monoclinic HfO2, Cu_i-La_Hf pair, M_tot = 1 μ_B at q = +1, M_tot = 0 μ_B at q = 0
functional: HISS
remark: such values missed their lab check
lattice relaxation energy in charge state +1, starting from the relaxed structure of charge state 0: 1.95 eV
lattice relaxation energy in charge state 0, starting from the relaxed structure of charge state +1: 1.55 eV

α-cristobalite SiO2(101) with a single-silanol density of 4.9 nm⁻², band of the rock of CH3 bonded to N (mixed with the bend of NH bonded to C and Hf; the lower in wavenumber of 2 such; one mode per cell) at the reacting site after the step O-HfCl3* + MeNH2 → O-HfCl2(NHMe)* + HCl (earlier: HfCl4 binds at O-H and loses Cl as HCl), simulation cell of 1.6 nm²
functional: GGA-PBEsol
remark: such values missed their lab check in r2SCAN+rVV10; another conformer than in r2SCAN+rVV10; the product may have lower forms
harmonic wavenumber: 1003 1/cm